Compound; Space group; System; Theory; Distance from the Mo atom to its nearest neighbour, Se (charge +2) [Å]; Displacement of the Mo atom from the lattice site (charge +2) [Å]; Distance from the Mo atom to its nearest neighbour, Se (charge 0) [Å]; Displacement of the Mo atom from the lattice site (charge 0) [Å]
wurtzite CdSe; P6_3mc; molybdenum substituting for cadmium (Mo(Cd)); HSE; 2.43; 0.02; 2.59; 0.07